{"compound": "ScZr2", "space_group": "Cmcm", "method": "r2SCAN", "shear modulus [GPa]": 46, "elastic modulus (E) [GPa]": 116}